First-principles data

HfCp2Cl2 adsorbed on bare RuO2(110), 0.85 intact molecules per nm² by vdW-DF2 (remark: at best metastable, as a reacted form is lower in r2SCAN+rVV10) => d_min(Cl_ads-Ru_surf) 2.67 angstrom
BCl3 on the 0.25 ML hcp-O (2×2) precovered Ru(0001) surface, 0.99 intact molecules per nm² by r2SCAN+rVV10 (remark: at best metastable, as a reacted form is lower in r2SCAN+rVV10) => d_min(Cl_ads-Ru_surf) 2.52 angstrom, d_min(B_ads-Ru_surf) 2.17 angstrom, largest-magnitude change in B-Cl bond length on adsorption (signed) 0.247 angstrom
SOCl2 adsorbate on a clean RuAl(110) substrate, 1.00 intact molecules per nm² by rev-vdW-DF2 (remark: partly dissociated, with a bond stretched by over 18%; at best metastable, as a reacted form is lower in r2SCAN+rVV10) => d_min(Cl_ads-Ru_surf) 2.38 angstrom
SiCl3N(CH3)2 on CsCl-structured RuSi(110), mixed Ru/Si termination by rev-vdW-DF2 => d_min(Cl–Ru), adsorbate Cl to surface Ru 2.80 angstrom, C–N bond length in the adsorbate 1.46 angstrom, N–Si bond length in the adsorbate 1.69 angstrom, maximum Si-Cl bond length within the adsorbate 2.07 angstrom